Calculated properties

DFT-PBEsol gives YCuW2O8 [P2/c] a calculated largest spacing between adjacent energy levels near the Fermi level of 1.028 eV and a calculated energy gap between occupied and unoccupied states of 1.028 eV.
AK13 gives a Nb substitutional on Cu in stannite-type HgCu2SiTe4 (1 of 8 replaced) (remark: doubtful: the moment doesn't fit the electron count, so bands are partly filled on this k-mesh) a total magnetic moment per cell of 1.488 Bohr magnetons and a maximum atom-resolved spin moment of 1.018 Bohr magnetons.
DFT-PBEsol gives tetragonal Bi9La2Sr [P4/mmm] a density of states within about 0.4 eV of the Fermi energy of 0.526 states/eV per atom.
HSE06+D3 predicts that monoclinic SrBa5S3I6 [Cm] has a volumetric mass density of 4.264 g cm⁻³, a nearest-neighbor distance averaged over all atoms of 3.244 Å, an a-axis lattice constant of 8.165 Å, a b of 14.15 Å, a c-axis lattice parameter of 11.33 Å and a cell angle beta (conventional cell) of 103.9 °.
DFT-HSE06 gives the (010) surface of SrTa2O6 [C2/m] (5.8 Å film) a nearest-neighbor distance averaged over all atoms of 1.916 Å, a distance between the top and bottom atomic planes of the slab of 4.743 Å and a smallest interatomic separation of 1.764 Å.
DFT-PBEsol gives the (10-10) face of trigonal CoScCs2Br6 [P-3m1] (thickness t = 13.1 Å) a surface energy per unit area of 0.10 J/m2.
rev-vdW-DF2 gives the (100) face of orthorhombic HfSr2S4 [Pbam] (thickness t = 14.6 Å) an E_vac − E_VBM of 5.40 eV.
rev-vdW-DF2 gives a Ba substitutional on Sr (8-fold site) in orthorhombic HfSrO3 [Cmcm] (1 of 8 replaced) (remark: doubtful: it includes the strain energy of another functional's geometry) a ΔE_sub of 0.18 eV.
r2SCAN+rVV10 predicts that neutral interstitial Po in NiAs-type NiPo (32-atom host supercell) has a density of states within about 0.4 eV of the Fermi energy of 0.627 states/eV per atom.
BLYP gives tetragonal Al3ScCu4Sr4N4 [I4mm] (remark: doubtful: it includes the strain energy of another functional's geometry) an E_f of -0.76 eV per atom.
HSEsol gives the (10-10) face of trigonal Al4YMg [P-3m1] (thickness t = 9.5 Å) a density of states within about 0.2 eV of the Fermi energy of 0.445 states/eV per atom.
DFT (LDA) predicts that a thin film exposing the (110) face of MnTlCs2Cl6 (approximately 8 Å thick, indexed in the ordered unit cell, with I on the outermost Cl sites) has a work function φ of 5.33 eV.
DFT-HSE06 gives the (100) surface of BaAu2GaAl [P4/nmm] (9.2 Å film) (remark: doubtful: it includes the strain energy of another functional's geometry) a surface energy per unit area of 0.74 J/m2.
HSEsol gives the (10-11) face of hexagonal SnCa3 [P6_3/m] (thickness t = 12.4 Å) (remark: doubtful: it includes the strain energy of another functional's geometry) a surface energy per unit area of 0.83 J/m2.
LDA (VWN) predicts that rock-salt HfN [Fm-3m] has a density of states within about 0.4 eV of the Fermi energy of 0.293 states/eV per atom.
DFT-r2SCAN predicts that the (100) face of monoclinic Ni4MnGe [C2/m] (thickness t = 7.5 Å) has a density of states within about 0.2 eV of the Fermi energy of 0.718 states/eV per atom, a spin polarisation in the vicinity of the Fermi level of -40.87 % and a maximum atom-resolved spin moment of 3.610 Bohr magnetons.
optPBE-vdW predicts that Al3PAs2 [C2] (remark: doubtful: it includes the strain energy of another functional's geometry) has an E_f of -0.61 eV per atom.
DFT-r2SCAN predicts that the (11-20) face of hexagonal CuCaSb [P6_3/mmc] (thickness t = 8.8 Å) has an E_vac − E_VBM of 4.04 eV.
DFT-r2SCAN predicts that the (001) face of monoclinic GaAgCa2N [P2_1/m] (thickness t = 7.4 Å) has a work function φ of 2.43 eV.
DFT-HSE06 predicts that the (110) face of cubic CoLaSrH6 [F-43m] (thickness t = 7.7 Å) has a calculated bandgap of 0.00 eV.
r2SCAN+SOC predicts that a La substitutional on Zr in tetragonal Zr2Si [I4/mcm] (1 of 16 replaced) has a density of states within about 0.4 eV of the Fermi energy of 0.609 states/eV per atom.
PET-MAD-S 1.6 (machine-learned potential) gives a neutral Al vacancy in MgPt2Al [I4/mmm] (32-atom cell, from the pure elements) a ΔEf of 2.06 eV.
DFT-r2SCAN gives monoclinic HgPb3Sn2Se6 [C2/m] a volumetric mass density of 7.603 g cm⁻³, a nearest-neighbor distance averaged over all atoms of 2.938 Å, an a-axis lattice constant of 7.453 Å, a b of 12.75 Å, a c-axis lattice parameter of 7.489 Å and a cell angle beta (conventional cell) of 109.7 °.
r2SCAN+D4 gives P substituting for N (2-fold site) in KN2O2SF5 [P21/m] (1 in 8) a ΔE_sub of 0.10 eV.
HSE06+D3(BJ) predicts that a 2D form of triclinic Re2SSeTe2 [P-1] (3L) has an E_vac − E_VBM of 5.26 eV.
HSE06+D3(BJ) predicts that trigonal Pt3Nb2S6Se4 [P3m1] has a density of states within about 0.4 eV of the Fermi energy of 0.226 states/eV per atom.
DFT-PBEsol gives the (110) surface of Zr2TiCu [P4/mmm] (10.8 Å film) a work function φ of 3.91 eV.
N12 gives a 2D form of monoclinic NaH2I [P2_1/m] (2L) an E_vac − E_VBM of 5.64 eV.
optB88-vdW predicts that Ru substituting for Al in PdAl2 [Fm-3m] (1 in 32) (remark: doubtful: it includes the strain energy of another functional's geometry) has a ΔE_sub of 2.19 eV.
SevenNet-0 (machine-learned potential) predicts that monoclinic Pd3Pt4Fe2 [C2/m] has an atomic volume of 14.7 A^3/atom.
rVV10 predicts that a sheet of Zr3TaSe7Te [Cm] (2 layers) has a density of states within about 0.2 eV of the Fermi energy of 0.375 states/eV per atom.
MS1 predicts that the (010) face of monoclinic PtCaSi [P2_1/c] (thickness t = 11.5 Å) has a work function φ of 3.41 eV.